Simulation summary

Formula  Space group  System  Theory  Remark  Lowest principal elastic dipole moment at charge +1 and EF = Ev (positive sign: defect expands the lattice) [eV]  Median eigenvalue of Pij for q = +1 and EF = Ev (positive = lattice expansion) [eV]  Largest eigenvalue of the defect force-dipole tensor at charge +1, with the Fermi level at the valence band edge (positive when the defect expands the lattice) [eV]
4H-SiC  P63mc  interstitial C next to interstitial N, in its lowest form at each charge  HSE06  not checked against measurements  5.5  13.5  61.3